Computed values

NbVC (#122) | DFT (r2SCAN) | formation energy -0.49 eV/atom